Simulation summary

At the PBEsol on r2SCAN+rVV10 geometries level, a substrate-free ZrO2 film 6 cation layers thick, cut parallel to the (001) plane of the monoclinic P21/c crystal ((2×1) surface supercell, unpassivated, 2 Sc_Zr + 1 V_O per 54 Å², dopants in the top cation layer) (remark: not checked against measurements) shows a solution energy of scandium for host + bixbyite Sc2O3 → Sc-doped host + monoclinic ZrO2 of -0.037 eV per Sc and a change in the vacuum level difference across the slab relative to the undoped slab (surface closer to the dopants minus surface farther away) of -0.69 eV.